DFT results

Compound; System; Functional; Remark; Result
Ru(EtCp)2 adsorbed on Ru(10-15) precovered with 1.2 (EtCp) per nm²; 1.69 nm² cell; r2SCAN+rVV10//rev-vdW-DF2; "the same calculation in rev-vdW-DF2 missed its lab check on clean surfaces; an adsorbate's ring lies on the surface, and has nearly left its metal; an adsorbed state may be short-lived"; "adsorption energy (negative if bound) -2.98 eV; change in adsorption energy from the clean surface (positive if weaker) 0.66 eV"
Zn(C2H5)2 adsorbed on the Mo(110) surface precovered with 2.9 × 10^14 (CH3)3CN/cm²; surface cell area 1.75 nm²; RPBE//rev-vdW-DF2; "the same calculation in rev-vdW-DF2 missed its lab check on clean surfaces; an adsorbed state may be short-lived; only a state on top of the layer, and a chemisorbed one may have been missed; it may split as it lands"; adsorption energy (negative if bound) 0.26 eV
AlH3(N(CH3)3) adsorbed on Ir(111) precovered with 6.8 Cl per nm²; 1.03 nm² cell; rev-vdW-DF2; "this method missed its lab check on clean surfaces; an adsorbed state may be short-lived; it may split as it lands"; adsorption energy (negative if bound) -4.79 eV